Computed values

decomposition CH2N(CH2)CHC* → CH2N(CH)CHC* + H* over Ni-terminated δ-Ni2Si(100), indexed with b < a < c by harmonic transition-state theory on rev-vdW-DF2 (remark: this method missed its lab check on barriers) → decadic logarithm of the forward rate coefficient in s⁻¹ at 200 °C 6.0, decadic logarithm of the forward rate coefficient in s⁻¹ at 300 °C 7.2, decadic logarithm of the forward rate coefficient in s⁻¹ at 400 °C 8.1, log10 of the site-normalized backward rate constant in s⁻¹ at unit coverages, 300 °C 10.5
CH3NCH* ⟶ CH3NC* + H* dissociation on the mixed Ru/Si-terminated (110) facet of RuSi (CsCl type) by harmonic transition-state theory on rev-vdW-DF2 (remark: this method missed its lab check on barriers) → decadic logarithm of the forward rate coefficient in s⁻¹ at 200 °C 3.7, decadic logarithm of the forward rate coefficient in s⁻¹ at 300 °C 5.3, decadic logarithm of the forward rate coefficient in s⁻¹ at 400 °C 6.4, log10 of the site-normalized backward rate constant in s⁻¹ at unit coverages, 300 °C 3.6
CH4(ads) → CH3(ads) + H(ads) on RhAl(110) with mixed Al/Rh termination by harmonic transition-state theory on RPBE//rev-vdW-DF2 → decadic logarithm of the forward rate coefficient in s⁻¹ at 200 °C 0.3, decadic logarithm of the forward rate coefficient in s⁻¹ at 300 °C 2.1, decadic logarithm of the forward rate coefficient in s⁻¹ at 400 °C 3.4, log10 of the site-normalized backward rate constant in s⁻¹ at unit coverages, 300 °C 9.1, log10 γ at 300 °C, γ = reaction probability per gas-surface collision -11.0
decomposition of adsorbed CH2C to adsorbed CH2 and adsorbed atomic carbon on Al/Co-terminated CoAl(110) by harmonic transition-state theory on rev-vdW-DF2 (remark: this method missed its lab check on barriers) → decadic logarithm of the forward rate coefficient in s⁻¹ at 200 °C -7.7, decadic logarithm of the forward rate coefficient in s⁻¹ at 300 °C -4.1, decadic logarithm of the forward rate coefficient in s⁻¹ at 400 °C -1.6
reaction Ta(HN(CH3)2)(N(CH3)2)N* → Ta(N(CH3)2)N* + HN(CH3)2* on N-terminated ε-TaN(10-11) by harmonic transition-state theory on r2SCAN+rVV10//rev-vdW-DF2 (remark: the same calculation in rev-vdW-DF2 missed its lab check on barriers) → decadic logarithm of the forward rate coefficient in s⁻¹ at 200 °C 0.8, decadic logarithm of the forward rate coefficient in s⁻¹ at 300 °C 3.2, decadic logarithm of the forward rate coefficient in s⁻¹ at 400 °C 4.9, log10 of the site-normalized backward rate constant in s⁻¹ at unit coverages, 300 °C 1.3
reaction CH3OH* + Cl* → CH3O* + HCl* on Rh(111) precovered with 6.0 Cl per nm², 1.01 nm² cell by harmonic transition-state theory on RPBE//rev-vdW-DF2 → log10 of the forward rate constant in s⁻¹ at 200 °C, per site at unit coverages -1.0, log10 of the forward rate constant in s⁻¹ at 300 °C, per site at unit coverages 1.5, log10 of the forward rate constant in s⁻¹ at 400 °C, per site at unit coverages 3.3, log10 of the site-normalized backward rate constant in s⁻¹ at unit coverages, 300 °C 10.5
decomposition of adsorbed CH2CNCH2 to adsorbed CH2CN and adsorbed CH2 on the Cu(111) surface by harmonic transition-state theory on rev-vdW-DF2 (remark: this method missed its lab check on barriers) → decadic logarithm of the forward rate coefficient in s⁻¹ at 200 °C -0.1, decadic logarithm of the forward rate coefficient in s⁻¹ at 300 °C 2.4, decadic logarithm of the forward rate coefficient in s⁻¹ at 400 °C 4.2, log10 of the site-normalized backward rate constant in s⁻¹ at unit coverages, 300 °C 6.0
the reaction Ru(Me-amd)(CO)* → Ru(CO)* + Me-amd* on Al-terminated RuAl(100), Me-amd: N,N'-dimethylacetamidinate by harmonic transition-state theory on optB88-vdW//rev-vdW-DF2 (remark: the same calculation in rev-vdW-DF2 missed its lab check on barriers) → decadic logarithm of the forward rate coefficient in s⁻¹ at 200 °C 5.6, decadic logarithm of the forward rate coefficient in s⁻¹ at 300 °C 7.0, decadic logarithm of the forward rate coefficient in s⁻¹ at 400 °C 7.9
the reaction Mo((CH3)3CN)2(N(CH3)2)2(NH)* + H* → Mo((CH3)3CN)2(N(CH3)2)(NH)* + HN(CH3)2* on Mo/N-terminated β-Mo2N(001) by harmonic transition-state theory on rev-vdW-DF2 (remark: this method missed its lab check on barriers) → log10 of the forward rate constant in s⁻¹ at 200 °C, per site at unit coverages -4.1, log10 of the forward rate constant in s⁻¹ at 300 °C, per site at unit coverages -1.0, log10 of the forward rate constant in s⁻¹ at 400 °C, per site at unit coverages 1.2
BH2F* dissociation to BH2* + F* at the (0001) surface of ruthenium by harmonic transition-state theory on r2SCAN+rVV10//rev-vdW-DF2 (remark: the same calculation in rev-vdW-DF2 missed its lab check on barriers; a bond is so stretched that an adsorbate may be little more than its pieces) → decadic logarithm of the forward rate coefficient in s⁻¹ at 200 °C -2.5, decadic logarithm of the forward rate coefficient in s⁻¹ at 300 °C 0.0, decadic logarithm of the forward rate coefficient in s⁻¹ at 400 °C 1.9
*CCHCHCHC → *CHCHC + *CHC on the Si-terminated (111) facet of NiSi2 by harmonic transition-state theory on r2SCAN+rVV10//rev-vdW-DF2 (remark: the same calculation in rev-vdW-DF2 missed its lab check on barriers; the surface itself rearranges) → decadic logarithm of the forward rate coefficient in s⁻¹ at 200 °C 0.9, decadic logarithm of the forward rate coefficient in s⁻¹ at 300 °C 2.9, decadic logarithm of the forward rate coefficient in s⁻¹ at 400 °C 4.4
the reaction Si2Cl6* → SiCl2SiCl3* + Cl* on Si-terminated tetragonal MoSi2(112) by harmonic transition-state theory on r2SCAN+rVV10//rev-vdW-DF2 (remark: the same calculation in rev-vdW-DF2 missed its lab check on barriers; the saddle is mainly another motion than the bond's breaking) → decadic logarithm of the forward rate coefficient in s⁻¹ at 200 °C 7.4, decadic logarithm of the forward rate coefficient in s⁻¹ at 300 °C 8.2, decadic logarithm of the forward rate coefficient in s⁻¹ at 400 °C 8.8, log10 of the site-normalized backward rate constant in s⁻¹ at unit coverages, 300 °C -6.2, log10 γ at 300 °C, γ = reaction probability per gas-surface collision -3.9
CF4* dissociation to CF3* + F* at the (211) surface of iridium by harmonic transition-state theory on rev-vdW-DF2 (remark: this method missed its lab check on barriers; the barrier may be too low, as DFT didn't follow the whole path) → decadic logarithm of the forward rate coefficient in s⁻¹ at 200 °C -2.9, decadic logarithm of the forward rate coefficient in s⁻¹ at 300 °C 0.0, decadic logarithm of the forward rate coefficient in s⁻¹ at 400 °C 2.1, log10 of the site-normalized backward rate constant in s⁻¹ at unit coverages, 300 °C -8.4, log10 γ at 300 °C, γ = reaction probability per gas-surface collision -13.3
the reaction NH3* → NH2* + H* on Mo(110) precovered with 7.1 NH per nm², 1.12 nm² cell by harmonic transition-state theory on r2SCAN+rVV10//rev-vdW-DF2 (remark: the same calculation in rev-vdW-DF2 missed its lab check on clean surfaces' barriers; the layer rearranges into a lower form than its reference; the layer has a lower arrangement that the search missed; counts from the reactant's rearranged layer; the search may have missed a lower arrangement of the layer) → decadic logarithm of the forward rate coefficient in s⁻¹ at 200 °C 7.4, decadic logarithm of the forward rate coefficient in s⁻¹ at 300 °C 8.3, decadic logarithm of the forward rate coefficient in s⁻¹ at 400 °C 8.9
reaction Ti(CH3C(CH2)CH3)(N(CH3)2)2Cl* → Ti(N(CH3)2)2Cl* + CH3C(CH2)CH3* on Al-terminated Al3Ti(110) by harmonic transition-state theory on optB88-vdW//rev-vdW-DF2 (remark: the same calculation in rev-vdW-DF2 missed its lab check on barriers) → decadic logarithm of the forward rate coefficient in s⁻¹ at 200 °C 8.7, decadic logarithm of the forward rate coefficient in s⁻¹ at 300 °C 9.7, decadic logarithm of the forward rate coefficient in s⁻¹ at 400 °C 10.4, log10 of the site-normalized backward rate constant in s⁻¹ at unit coverages, 300 °C 2.5
the reaction Al(C2H5)2Cl* → Al(C2H5)Cl* + C2H5* on Al-terminated γ-TiAl(110) by harmonic transition-state theory on optB88-vdW//rev-vdW-DF2 (remark: the same calculation in rev-vdW-DF2 missed its lab check on barriers) → decadic logarithm of the forward rate coefficient in s⁻¹ at 200 °C 12.0, decadic logarithm of the forward rate coefficient in s⁻¹ at 300 °C 12.1, decadic logarithm of the forward rate coefficient in s⁻¹ at 400 °C 12.2, log10 of the site-normalized backward rate constant in s⁻¹ at unit coverages, 300 °C 10.7, log10 γ at 300 °C, γ = reaction probability per gas-surface collision 0.0
cleavage of chlorine from surface-bound SiH2Cl, with SiH2 and Cl both staying adsorbed, on C54-TiSi2(111) terminated by silicon by harmonic transition-state theory on optB88-vdW//rev-vdW-DF2 (remark: the same calculation in rev-vdW-DF2 missed its lab check on barriers) → decadic logarithm of the forward rate coefficient in s⁻¹ at 200 °C 10.9, decadic logarithm of the forward rate coefficient in s⁻¹ at 300 °C 11.2, decadic logarithm of the forward rate coefficient in s⁻¹ at 400 °C 11.4, log10 of the site-normalized backward rate constant in s⁻¹ at unit coverages, 300 °C 11.5
SiHCH3(ads) → SiCH3(ads) + H(ads) on Si-terminated PtSi(011) (axes b < a < c) by harmonic transition-state theory on rev-vdW-DF2 (remark: this method missed its lab check on barriers) → decadic logarithm of the forward rate coefficient in s⁻¹ at 200 °C 9.0, decadic logarithm of the forward rate coefficient in s⁻¹ at 300 °C 9.7, decadic logarithm of the forward rate coefficient in s⁻¹ at 400 °C 10.1, log10 of the site-normalized backward rate constant in s⁻¹ at unit coverages, 300 °C 5.6
WOCl4* + SiH3* → WOCl3* + SiH3Cl* step on the (112) surface of tetragonal WSi2 with Si termination by harmonic transition-state theory on r2SCAN+rVV10//rev-vdW-DF2 (remark: the same calculation in rev-vdW-DF2 missed its lab check on barriers; further bonds break past the saddle) → log10 of the forward rate constant in s⁻¹ at 200 °C, per site at unit coverages -0.5, log10 of the forward rate constant in s⁻¹ at 300 °C, per site at unit coverages 1.6, log10 of the forward rate constant in s⁻¹ at 400 °C, per site at unit coverages 3.1
the reaction Sc(CH3NCH2)(N(CH3)2)2* → Sc(N(CH3)2)2* + CH3NCH2* on Al/Sc-terminated Al3Sc(111) by harmonic transition-state theory on r2SCAN+rVV10//rev-vdW-DF2 (remark: the same calculation in rev-vdW-DF2 missed its lab check on barriers) → decadic logarithm of the forward rate coefficient in s⁻¹ at 200 °C 8.3, decadic logarithm of the forward rate coefficient in s⁻¹ at 300 °C 9.1, decadic logarithm of the forward rate coefficient in s⁻¹ at 400 °C 9.7, log10 of the site-normalized backward rate constant in s⁻¹ at unit coverages, 300 °C 7.2
reaction Ni(Me-amd)2* → Ni(CH3NC(CH3)NCH2)(Me-amd)* + H* on Al/Ni-terminated NiAl(110), Me-amd: N,N'-dimethylacetamidinate by harmonic transition-state theory on rev-vdW-DF2 (remark: this method missed its lab check on barriers) → decadic logarithm of the forward rate coefficient in s⁻¹ at 200 °C 1.9, decadic logarithm of the forward rate coefficient in s⁻¹ at 300 °C 3.7, decadic logarithm of the forward rate coefficient in s⁻¹ at 400 °C 5.0, log10 of the site-normalized backward rate constant in s⁻¹ at unit coverages, 300 °C 6.4, log10 γ at 300 °C, γ = reaction probability per gas-surface collision 0.0
CH3N(ads) → CH3(ads) + N(ads) on CoSi(100) with mixed Co/Si termination by harmonic transition-state theory on RPBE//rev-vdW-DF2 → decadic logarithm of the forward rate coefficient in s⁻¹ at 200 °C -3.7, decadic logarithm of the forward rate coefficient in s⁻¹ at 300 °C -0.7, decadic logarithm of the forward rate coefficient in s⁻¹ at 400 °C 1.3, log10 of the site-normalized backward rate constant in s⁻¹ at unit coverages, 300 °C 1.9
Hf(NH2)Br(ads) → Hf(NH)Br(ads) + H(ads) on HfN(100) with mixed Hf/N termination by harmonic transition-state theory on RPBE//rev-vdW-DF2 (remark: the program warned about an electronic state; the barrier may be too low, as DFT didn't follow the whole path) → decadic logarithm of the forward rate coefficient in s⁻¹ at 200 °C 5.6, decadic logarithm of the forward rate coefficient in s⁻¹ at 300 °C 6.9, decadic logarithm of the forward rate coefficient in s⁻¹ at 400 °C 7.8, log10 of the site-normalized backward rate constant in s⁻¹ at unit coverages, 300 °C 1.5
CH2C(CH2)NH(a) → CH2C(CH2)N(a) + H(a) on the Si-terminated (111) face of CoSi2 by harmonic transition-state theory on RPBE//rev-vdW-DF2 → decadic logarithm of the forward rate coefficient in s⁻¹ at 200 °C 3.4, decadic logarithm of the forward rate coefficient in s⁻¹ at 300 °C 5.1, decadic logarithm of the forward rate coefficient in s⁻¹ at 400 °C 6.2, log10 of the site-normalized backward rate constant in s⁻¹ at unit coverages, 300 °C 5.6